DFT results

tetragonal CaInAlSe4 (space group I-4); PBEsol (remark: doubtful: it relaxed to a cell whose proportions differ from the given one's by over 8%); formation energy -1.00 eV/atom
tetragonal ScTaP2 (space group P4/mmm); OFR2; formation energy -1.04 eV/atom
monoclinic Ca2Fe2Pb2C (space group C2/m); PBEsol; formation energy -0.08 eV/atom
orthorhombic Cs2TlCl3 (space group Immm); LDA (remark: doubtful: it includes the strain energy of another functional's geometry); formation energy -1.72 eV/atom
monoclinic PdCu2F5 (space group C2/m); r²SCAN (remark: doubtful: it includes the strain energy of another functional's geometry); formation energy -1.27 eV/atom
cubic CaIn5O8 (space group F-43m); MACE-MPA-0 (machine-learned potential); formation energy -1.88 eV/atom
cubic Pb3SnO (space group Pm-3m); PBEsol; formation energy -0.34 eV/atom
HgCN2 (space group R-3m); PET-OMAD-S (machine-learned potential); formation energy 0.44 eV/atom [experiment: HgCN2 (phase not stated): formation enthalpy = 276 kJ/mol (298 K)]
CuAl2PSe2 (space group I-4m2); revTPSS (remark: doubtful: it includes the strain energy of another functional's geometry); formation energy -0.56 eV/atom
trigonal Rh3Zn2Bi (space group P-3m1); PET-OMAD-S (machine-learned potential); formation energy -0.25 eV/atom
rhombohedral Al6O (space group R-3m); MACE-MPA-0 (machine-learned potential); formation energy -0.45 eV/atom
monoclinic C4Te6 (space group P2_1/c); PBEsol+D3(BJ) (remark: doubtful: it includes the strain energy of another functional's geometry); formation energy 0.96 eV/atom
monoclinic C6Cl3F3 (space group C2/c); PET-MAD-S 1.6 (machine-learned potential) (remark: doubtful: it includes the strain energy of another functional's geometry); formation energy -0.56 eV/atom
hexagonal Ti5Al (space group P-62m); OFR2; formation energy -0.16 eV/atom
hexagonal La2PdCuGe2 (space group P-6m2); PET-OMat-S (machine-learned potential); formation energy -0.80 eV/atom
monoclinic Nb2Zr2Se7Te (space group Pm); vdW-DF (remark: doubtful: it includes the strain energy of another functional's geometry); formation energy -1.04 eV/atom
trigonal Li3AcAs2 (space group P-3m1); HSE06; formation energy -1.14 eV/atom
Sn3GeSi2 (space group C222); PET-OMat-S (machine-learned potential); formation energy 0.11 eV/atom
rhombohedral Ca4N2HBr (space group R-3m); SevenNet-l3i5 (machine-learned potential); formation energy -1.12 eV/atom
monoclinic FePt5 (space group C2/m); PBEsol; formation energy -0.11 eV/atom
tetragonal Pb2AlTaO6 (space group P4/mmm); HSE06 (remark: doubtful: it includes the strain energy of another functional's geometry); formation energy -2.27 eV/atom
Sc2BiSbS6 (space group Cm); r2SCAN+rVV10+SOC (remark: doubtful: it includes the strain energy of another functional's geometry); formation energy -1.27 eV/atom
rhombohedral Sc4AuAg2Al (space group R-3m); PBEsol; formation energy -0.49 eV/atom
tetragonal SrLi2S2 (space group I4_1/amd); r²SCAN; formation energy -1.71 eV/atom